Computed values

compound  space group  theory  result
NiIrZnSn  F-43m  DFT-r2SCAN  μ_0M_s 0.034 T; spin polarization P at the Fermi energy -8 %
Mn2ZnN  Cmcm  DFT-r2SCAN  DOS at the Fermi level 0.30 per eV per atom
SrGeV2O8  P-3  DFT-r2SCAN  V–O nearest-neighbor distance 1.64 Å; Ge–O nearest-neighbor distance 1.87 Å; Sr–O nearest-neighbor distance 2.69 Å
YZrAg6  Pmm2  DFT-r2SCAN  abs. cross section per particle volume (small sphere in water, 400–700 nm) 23 μm²/μm³; abs. cross section per particle volume (small sphere in water, 700–1350 nm) 6.0 μm²/μm³
KMg4(PO4)3  Pnnm  r2SCAN shifted to the HSE06 gap  refractive index n (λ → ∞) 1.56; ε_∞ 2.44; index of refraction n for 589 nm light 1.57; zero-frequency electronic birefringence Δn(0) 0.005; birefringence at a wavelength of 589 nm 0.005; Abbe coefficient 86
TiPd5In2  I4/mmm  DFT-r2SCAN  V_zz(Ti) -0.35 ×10²¹ V/m²; EFG asymmetry (Ti) 0.00; abs(C_Q) for Ti 2.08 MHz; highest Ti NQR frequency 0.446 MHz; V_zz(In) -7.13 ×10²¹ V/m²; EFG asymmetry (In) 0.00
Sc2RuCu  P4/mmm  DFT-r2SCAN  CIE L* 75; color coordinate a* 1; b* value 5; chroma in the CIE L*a*b* colour space 5
MnSc2CrO6  P2_1/c  r2SCAN+U  Pugh's ratio B/G 1.97; longitudinal sound velocity 8.02 km/s; transverse sound velocity 4.41 km/s; v_m 4.92 km/s; θ_D 673 K; κ_min 2.0 W/mK
K3Tl3HgBr8  R-3m  r2SCAN+rVV10 shifted to the HSE06 gap  n_⊥c (λ = 589 nm) 1.92; real part of the refractive index for E ∥ c at 589 nm 1.97
Ba2Sr2Sb2S  I4/mmm  r2SCAN+rVV10  Ba 5p electron count per atom (filled states) 6.0; normalized first moment of the occupied Ba 5p projected density of states about the VBM -13.83 eV; Sb 5s electron count per atom (filled states) 1.8; normalized first moment of the occupied Sb 5s projected density of states about the VBM -7.78 eV; Sb 5p electron count per atom (filled states) 4.9; normalized first moment of the occupied Sb 5p projected density of states about the VBM -0.94 eV
La2Ag  I4/mmm  DFT-r2SCAN  average volume of lanthanum atoms by Bader partitioning 31.2 Å³; average volume of silver atoms by Bader partitioning 32.1 Å³
Hf2Nb3Si4  P2_1/c  DFT-r2SCAN  atomic volume 16.4 A^3/atom
NiAuAl4  P4/mmm  DFT-r2SCAN  average volume of nickel atoms by Bader partitioning 30.4 Å³; average volume of gold atoms by Bader partitioning 35.8 Å³; average volume of aluminum atoms by Bader partitioning 8.2 Å³
Y2GaS  R-3m  DFT-r2SCAN  G 44.9 GPa; Young's modulus E 113 GPa; lateral contraction ratio ν 0.26; crystal density 4.98 g cm⁻³; bulk modulus −V(∂P/∂V) 77.2 GPa; universal elastic anisotropy (A_U) 2.1
C10H7CuN7O  P-1  r2SCAN+rVV10  hull distance 313 meV/atom; cohesive energy E_c 5.09 eV atom⁻¹; crystal density 1.85 g cm⁻³
C13H17NO3SSe2  P-1  r2SCAN+rVV10  electron mass parallel to the a-axis 0.39 mₑ
MgTaTeO6  P-31c  DFT-r2SCAN  Fermi-level DOS including spin-orbit effects 0.07 per eV per atom
Cs4TlCe3Se8  R-3m  r2SCAN+rVV10  Cs 5p electron count per atom (filled states) 6.0; occupied Cs 5p band center relative to the Fermi level -8.96 eV; Tl 6s electron count per atom (filled states) 1.6; occupied Tl 6s band center relative to the Fermi level -5.03 eV; Tl 6p electron count per atom (filled states) 1.3; Ce 5d electron count per atom (filled states) 1.8
Sc4RhAl3  P4/mmm  DFT-r2SCAN  Sc 3d electron count per atom (filled states) 1.9; occupied Sc 3d band center relative to the Fermi level -2.04 eV; Rh 4d electron count per atom (filled states) 8.4; occupied Rh 4d band center relative to the Fermi level -2.86 eV; Al 3p electron count per atom (filled states) 2.4; occupied Al 3p band center relative to the Fermi level -2.65 eV
Ti6CS2  C2/m  DFT-r2SCAN  V_zz(C) -0.34 ×10²¹ V/m²; EFG asymmetry (C) 0.49; V_zz(S) -2.83 ×10²¹ V/m²; EFG asymmetry (S) 0.26; abs(C_Q) for S 4.74 MHz; highest S NQR frequency 2.40 MHz
C20H34N4O8Pd  P-1  r2SCAN+rVV10  C 2p electron count per atom (filled states) 2.9; normalized first moment of the occupied C 2p projected density of states about the VBM -4.75 eV; O 2p electron count per atom (filled states) 4.5; normalized first moment of the occupied O 2p projected density of states about the VBM -3.94 eV
PbSn(AsO4)2  C2/m  r2SCAN shifted to the HSE06 gap  refractive index n (λ → ∞) 1.85; ε_∞ 3.43; index of refraction n for 589 nm light 1.89; zero-frequency electronic birefringence Δn(0) 0.084; birefringence at a wavelength of 589 nm 0.089; Abbe coefficient 36
Hf2NiN  Cmcm  DFT-r2SCAN  abs. cross section per particle volume (small sphere in water, 400–700 nm) 16 μm²/μm³; abs. cross section per particle volume (small sphere in water, 700–1350 nm) 6.3 μm²/μm³
AgSbF6  Fm-3m  DFT-r2SCAN  Ag 4d electron count per atom (filled states) 9.9; normalized first moment of the occupied Ag 4d projected density of states about the VBM -0.55 eV; Sb 5s electron count per atom (filled states) 0.6; normalized first moment of the occupied Sb 5s projected density of states about the VBM -9.61 eV; Sb 5p electron count per atom (filled states) 0.8; normalized first moment of the occupied Sb 5p projected density of states about the VBM -6.39 eV
Sc3Te  Cmcm  DFT-r2SCAN  C11 118 GPa; C12 34.8 GPa; C13 52.8 GPa; C22 121 GPa; C23 47.9 GPa; C33 117 GPa
Fr2VCl5F  I4mm  r2SCAN+U+rVV10  electron eff. mass (ab plane) 27 mₑ; electron effective mass along c 13 mₑ
Ca2RhIrGe4  Amm2  DFT-r2SCAN  spectral width of the indefinite-permittivity range 0.00 eV; mean ε2 over 800–2500 nm (interband only, no Drude term) 25
Tl2YNpO6  Fm-3m  DFT-r2SCAN  Np–O nearest-neighbor distance 2.02 Å; Y–O nearest-neighbor distance 2.27 Å; Tl–O nearest-neighbor distance 3.04 Å
KTlCaCl4  I4mm  r2SCAN shifted to the HSE06 gap + SOC  n_⊥c (λ = 589 nm) 1.75; real part of the refractive index for E ∥ c at 589 nm 1.79
CaPtAgGa2  P4/nmm  DFT-r2SCAN  bulk modulus K 88 GPa
Sr2AuGaN  P2_1/m  DFT-r2SCAN  N 2p electron count per atom (filled states) 4.6; occupied N 2p band center relative to the Fermi level -2.68 eV
ZnRhPuO6  P-31c  DFT-HSE06  calculated smallest valence-to-conduction band separation at the same k-point 1.82 eV